formula & symmetry & case & functional & result \\
\hline
MgAl2O4 spinel & Fd-3m & P on O's site & HSE06 hybrid DFT & distance from the P atom to its nearest neighbour, Al (charge -1) 2.22 Å; displacement of the P atom from the lattice site (charge -1) 0.38 Å \\
cubic InAl$_3$As$_4$ & P-43m, No. 215 & P interstitial, ordered phase of the alloy & DD-RSH-CAM & distance from the P atom to its nearest neighbour, Al (charge +1) 2.25 Å; distance from the P atom to its nearest neighbour, Al (charge -1) 2.27 Å \\